First-principles data

According to r²SCAN, SrMg3Al8 in P3m1 has a lightness (L*) of 90, a colour parameter a* of 1, a b* value of -1 and a C* value in CIELAB color space of 1.
According to HSE, HgC2NH2I2 in P-1 has a calculated E_g^dir of 3.46 eV, a bandgap calculated with spin–orbit coupling (SOC) of 3.14 eV and a calculated direct gap E_g,dir with spin-orbit coupling included of 3.24 eV.
According to r2SCAN shifted to the HSE06 gap, CaBiO2I in Cmcm has a threshold energy for direct absorption of 1 per micrometer of 4.41 eV, a calculated absorption onset relative to the band gap of 0.63 eV, a threshold energy for direct absorption of 10 per micrometer of 4.78 eV, an optical absorption coefficient for vertical transitions at a wavelength of 589 nm of 0.00 per μm and an ideal PCE at 0.5 μm absorber thickness (direct transitions only) of 0.0 %.
At the HSE level, rubidium lanthanum samarium sulfide (Rb3LaSm2S6) in C2/m (remark: 4f levels left out) shows a calculated E_g^dir of 3.53 eV.
According to r²SCAN, C14 SrMg2 in P63/mmc has an ε″ (interband, 3 eV) of 4.8 and an ε″ (interband, 5 eV) of 1.9.
At the r²SCAN level, Sr6Sc2Al4O15 in C2 shows an electron density-of-states effective mass of 0.54 m0, an electron effective density of states (Nc) at 300 K of 1e+19 cm⁻³, an energy separation to the next conduction band of 0.51 eV, an effective mass (holes) of 7.2 m0, a density of states effective mass of holes of 11 m0 and an effective DOS N_v (T = 300 K) of 8.7e+20 cm⁻³.
According to HSE, NaTmMo2O8 in I-4 (remark: 4f levels left out) has a calculated energy gap of 4.55 eV.
At the r2SCAN+rVV10 level, Rb5NpS6 in C2/m shows a number of electrons in occupied 4p states per Rb atom of 6.0, an occupied Rb 4p band centre relative to the VBM of -10.22 eV, a number of electrons in occupied 6d states per Np atom of 3.0, a number of electrons in occupied 5f states per Np atom of 3.9, an occupied Np 5f band centre relative to the VBM of -1.14 eV and a number of electrons in occupied 3p states per S atom of 4.7.
According to r²SCAN, francium europium silver fluoride (Fr2EuAgF6) in Fm-3m has a calculated E_g^dir of 0.36 eV and a bandgap calculated with spin–orbit coupling (SOC) of 0.33 eV.
According to r2SCAN+rVV10, cesium tin selenide (Cs2Sn2Se3) in P-1 has an effective mass of electrons at an angle of 19° to the normal of the ab plane of 0.38 m0, an effective mass of electrons at an angle of 21° to the crystallographic b axis of 0.85 m0 and a m_e* at 14° from the (100) plane normal of 1.3 m0.
At the r2SCAN+rVV10 level, BaRhAgSb2 in P4/nmm shows an electronic DOS at the Fermi energy of 0.38 per eV per atom.
At the r2SCAN+rVV10 level, the Ra-In-Bi compound Ra3In2Bi4 in C2/m shows a wavelength of the reflectance dip of 640 nm and a dip reflectance of 40 %.